Calculated properties

crystal  theory  remark  result
one Fe atom on free-standing monolayer 1H-MoS2 with two S vacancies, one in each face and as close as they can be  RPBE on r²SCAN+rVV10 geometries  not checked against measurements  Eb for penetration through the sheet, from the landing site 2.55 eV
Ga/1T-TiS2 monolayer with one upper-face S monovacancy (one Ga atom, no substrate)  RPBE on r²SCAN+rVV10 geometries  not checked against measurements  out-of-plane diffusion barrier across the sheet from the top side, from the landing site 2.38 eV; energy barrier for penetration through the sheet from below, measured from the landing site 2.37 eV
one Ta atom on free-standing monolayer 1H-WSe2 with one Se vacancy in the upper face  RPBE on r²SCAN+rVV10 geometries  not checked against measurements; from below, a trap on the path costs more to leave; assumes that the spin changes freely  out-of-plane diffusion barrier across the sheet from the top side, from the landing site 4.25 eV; energy barrier for penetration through the sheet from below, measured from the landing site 0.01 eV
Na single atom + V_Se(top) + V_Se(bottom), same column, in free-standing 1H-WSe2 monolayer  rev-vdW-DF2 on r²SCAN+rVV10 geometries  not checked against measurements  Eb for penetration through the sheet, from the landing site 5.02 eV
one iridium atom on an unsupported, defect-free monolayer of 1T-PtSe2  r²SCAN+rVV10  not checked against measurements; may not be converged; a trap on the path costs more to leave  Eb for penetration through the sheet, from the landing site 1.05 eV
one iron atom on an unsupported, defect-free monolayer of 1T-HfSe2  HSE06+rVV10 on r²SCAN+rVV10 geometries  not checked against measurements  Eb for penetration through the sheet, from the landing site 2.41 eV
single In atom on freestanding h-BN monolayer with a 21.8° tilt grain boundary of pentagon-heptagon (5-7) pairs containing B-B bonds  rev-vdW-DF2 on r²SCAN+rVV10 geometries  not checked against measurements  out-of-plane diffusion barrier across the sheet from the top side, from the landing site 6.95 eV; energy barrier for penetration through the sheet from below, measured from the landing site 6.85 eV
Ta adatom on free-standing single-layer hexagonal BN with a four-atom vacancy (one N plus its three nearest neighbours) and 6 O-substituted rim atoms  r²SCAN+rVV10  not checked against measurements  Eb for penetration through the sheet, from the landing site 0.58 eV; penetration barrier through the sheet from the most stable site 0.72 eV
one Rh atom on free-standing pristine monolayer GaS  r²SCAN+rVV10  not checked against measurements; may not be converged; a trap on the path costs more to leave  Eb for penetration through the sheet, from the landing site 0.20 eV
single Zn atom on a freestanding h-BN sheet, one layer thick, with one N atom removed  r²SCAN+rVV10  not checked against measurements  out-of-plane diffusion barrier across the sheet from the top side, from the landing site 3.33 eV; energy barrier for penetration through the sheet from below, measured from the landing site 3.33 eV
one Ni atom on suspended graphene with a C mono-vacancy under 6% tensile biaxial strain  RPBE on r²SCAN+rVV10 geometries  not checked against measurements; the saddle is unconfirmed; assumes that the spin changes freely; leaving the opening costs more  Eb for penetration through the sheet, from the landing site 0.76 eV
1T-HfSe2 monolayer, free-standing, with adjacent upper-face and lower-face Se vacancies at minimum separation and one Cu atom  r²SCAN+rVV10  not checked against measurements; the empty opening is metastable; leaving the opening costs more  Eb for penetration through the sheet, from the landing site 0.72 eV
single Mo atom on free-standing monolayer 1H-WS2 with a V_WS6 vacancy complex (one W and its six S neighbours missing)  rev-vdW-DF2 on r²SCAN+rVV10 geometries  not checked against measurements; the empty opening is metastable; assumes that the spin changes freely; leaving the opening costs more  Eb for penetration through the sheet, from the landing site 0.41 eV
Ir on free-standing pristine 1L 1H-WSe2 under +4% biaxial strain (tensile)  rev-vdW-DF2 on r²SCAN+rVV10 geometries  not checked against measurements; a trap on the path costs more to leave  Eb for penetration through the sheet, from the landing site 0.00 eV
Cs/1T-PtSe2 monolayer with one upper-face Se monovacancy (one Cs atom, no substrate)  HSE06+rVV10 on r²SCAN+rVV10 geometries  not checked against measurements  out-of-plane diffusion barrier across the sheet from the top side, from the landing site 5.68 eV; energy barrier for penetration through the sheet from below, measured from the landing site 5.28 eV
1T-TiS2 monolayer, free-standing, with adjacent upper-face and lower-face S vacancies at minimum separation and one Li atom  RPBE on r²SCAN+rVV10 geometries  not checked against measurements; the empty opening is metastable; assumes that the spin changes freely  Eb for penetration through the sheet, from the landing site 1.53 eV